Computed values

Compound & Case & Functional & Remark & Result \\
\hline
a-HfO2 (6.7 OH/nm²) & reaction O-H* + Y(MeCp)3 → O-Y(MeCp)2* + MeCpH (Y(MeCp)3 = tris(methylcyclopentadienyl)yttrium) at a full inhibitor layer of (dimethylamino)trimethylsilane (bound by SiMe3(NMe2) + H* → SiC3H9* + C2H7N; 2.5 per nm²), 1.19 nm² cell & HSE06-D3(BJ)//r2SCAN+rVV10 & not checked against measurements; a surface atom is drawn up, over an unknown barrier; one patch of a glass that a learned potential made & energy of the adsorbed products relative to the separated reactants 0.97 eV; ΔE_rxn (separated reactants → separated products) 1.64 eV \\
clean (0001) facet of Ru & reaction TiBr4 → TiBr3* + Br* at a full inhibitor layer of (dimethylamino)trimethylsilane (bound by SiMe3(NMe2) → SiC5H14N* + ½ H2; 1.9 per nm²), 1.57 nm² cell, gas at 10 Pa & transition-state theory on optB88-vdW//r2SCAN+rVV10 & not checked against measurements; from a constrained structure, not a true saddle; the adsorbed precursor is ionized, so this holds only at about one per cell; the inhibitors move aside, over an unknown barrier; the top may be a constrained point on the way into the layer; with estimated vibrations & Arrhenius E_a of the reaction from the adsorbed state at 400 °C 0.34 eV; log k (base 10, k in s⁻¹) for the surface reaction from the adsorbed state at 400 °C 10.3; log10 of the gross forward rate per site in s⁻¹ at 400 °C, not corrected for the reverse reaction 3.0 \\
amorphous SiO2 with 4.1 OH per nm², carrying the product of O-H* + CoCp(CO)2 → O-Co(CO)2* + CpH & reaction Co(CO)2* + H2 → CoH(CO)2* + H* (with that H on an atom that held the fragment), 1.45 nm² cell, gas at 10 Pa & transition-state theory on optB88-vdW//r2SCAN+rVV10 & not checked against measurements; a higher saddle may lie on the way; a lower path may exist; one patch of a glass that a learned potential made; other bonds change too; the precursor's own reaction is doubtful; the slab has a lower form; with estimated vibrations & log k (base 10, k in s⁻¹) for the surface reaction from the adsorbed state at 250 °C 4.0 \\
bare TiN(100) & reaction [C5H7O2]* + RuCpEt(CO)2 → [C5H7O2]Ru(C5H5)Et(CO)* + CO (RuCpEt(CO)2 = dicarbonyl(cyclopentadienyl)(ethyl)ruthenium) at a full inhibitor layer of acetylacetone (enol) (bound by Hacac → C5H7O2* + ½ H2; 3.4 per nm²), less one molecule per cell,, 1.78 nm² cell & rev-vdW-DF2//r2SCAN+rVV10 & not checked against measurements; from a constrained structure, not a true saddle; its electronic state is in doubt; other bonds change too & activation barrier from the adsorbed state 3.31 eV \\
bare Cu(111) & reaction TiBr4 → TiBr3* + Br* at a full inhibitor layer of butanethiol (bound by BuSH → C4H9S* + ½ H2; 6.1 per nm²), 1.48 nm² cell, gas at 10 Pa & transition-state theory on rev-vdW-DF2//r2SCAN+rVV10 & not checked against measurements; a product has no bond to the surface, and might desorb; an inhibitor lifts off the surface, over an unknown barrier; from a constrained structure, not a true saddle; includes a rearrangement of the surface; the inhibitors move aside, over an unknown barrier; the top may be a constrained point on the way into the layer; with estimated vibrations & common logarithm of the rate coefficient for the reverse process (per second) at 400 °C -6.7 \\
clean (110) facet of W & reaction MoO2(acac)2 → C10H13MoO6* + H* (by C-H scission; MoO2(acac)2 = bis(acetylacetonato)dioxomolybdenum) at a full inhibitor layer of butanethiol (bound by BuSH → C4H9S* + ½ H2; 6.1 per nm²), 1.48 nm² cell, gas at 10 Pa & transition-state theory on optB88-vdW//r2SCAN+rVV10 & not checked against measurements; from a constrained structure, not a true saddle; the final products' energy is unknown; with estimated vibrations & log10 of the net rate per site in s⁻¹ at 150 °C, ignoring competing reactions -71.0; log10 of the net rate per site in s⁻¹ at 250 °C, ignoring competing reactions -58.6; log10 of the net rate per site in s⁻¹ at 350 °C, ignoring competing reactions -50.1 \\